Simulation summary

Calculations on a neutral Al vacancy (V_{Al}) (site 1 of 3) in Ba2Ag3ZnAl4 (P-4m2) (supercell of 30 atoms) with DFT (PBEsol) yield a density of states within about 0.4 eV of the Fermi level of 0.603 states/eV per atom. With DFT (PBEsol), we obtain for a neutral In vacancy (V_{In}) (6-fold site) in a sheet of In3Se4 (supercell of 28 atoms) a density of states within about 0.4 eV of the Fermi level of 0.129 states/eV per atom.